When Ta substituting for Pu in PuSe (Fm-3m) (1 in 16) is calculated with PBEsol, the unit cell dimension a is 5.730 Å, the average nearest-neighbor distance at the 6-coordinate dopant site is 2.753 Å and the relative variation of the volume per atom is -1.984 %.
We ran r2SCAN on substitutional Cd on the Cu site in BaCuBi (P-6m2) (substitution level 1/8) and found that its unit cell dimension a is 4.718 Å, its c-axis lattice parameter is 4.925 Å, its average nearest-neighbor distance at the 3-coordinate dopant site is 2.876 Å and its relative variation of the volume per atom is 2.308 %.
We ran PBEsol on a (100) film of YCu2Si2 (about 8 Å thick) and found that its unit cell dimension a is 3.928 Å, its b lattice parameter is 9.886 Å, its nearest-neighbor distance averaged over all atoms is 2.449 Å and its thickness t measured between outermost atomic centres is 6.180 Å.
We ran r2SCAN on MgTaOs2 (P4/mmm) and found that its unit cell dimension a is 3.150 Å, its c-axis lattice parameter is 6.228 Å, its crystal density is 15.74 g/cm³, its nearest-neighbor distance averaged over all atoms is 2.708 Å and its mean interatomic distance between tantalum and its 8 nearest neighbouring atoms is 2.698 Å.
We ran r2SCAN on substitutional Ge on the Au site in blue gold (AuIn2) (substitution level 1/8) and found that its unit cell dimension a is 6.607 Å, its average nearest-neighbor distance at the 8-coordinate dopant site is 2.921 Å and its relative variation of the volume per atom is 1.553 %.
When Ti2AgAuZn4 (P4/mmm) is calculated with PBEsol, the unit cell dimension a is 3.941 Å, the c-axis lattice parameter is 3.928 Å, the crystal density is 9.011 g/cm³, the nearest-neighbor distance averaged over all atoms is 2.780 Å, the mean interatomic distance between gold and its 12 nearest neighbouring atoms is 2.786 Å and the mean interatomic distance between silver and its 12 nearest neighbouring atoms is 2.781 Å.
We ran HSE06 on substitutional Hf on the Bi site (3-fold site) in CaBi2TiO6 (R3) (substitution level 1/6) and found that its unit cell dimension a is 5.761 Å, its c-axis lattice parameter is 14.37 Å, its average nearest-neighbor distance at the 3-coordinate dopant site is 2.085 Å and its relative variation of the volume per atom is -2.723 %.
When substitutional Cd on the Li site in lithium potassium sulfate (P31c) (substitution level 1/6) is calculated with HSE06, the unit cell dimension a is 5.267 Å, the c-axis lattice parameter is 8.626 Å, the average nearest-neighbor distance at the 4-coordinate dopant site is 2.388 Å and the relative variation of the volume per atom is 3.141 %.
When MgY4Te5 (I4/m) is calculated with r2SCAN, the unit cell dimension a is 9.720 Å and the c-axis lattice parameter is 6.099 Å.
When Sr3RhN3 (P63/m) is calculated with r2SCAN, the unit cell dimension a is 7.653 Å and the c-axis lattice parameter is 5.314 Å.
We ran r2SCAN on CaYTeSe (R3m) and found that its unit cell dimension a is 4.238 Å and its c-axis lattice parameter is 21.29 Å.
When Ti2Mo2C3 (R-3m) is calculated with r2SCAN, the unit cell dimension a is 3.017 Å and the c-axis lattice parameter is 29.45 Å.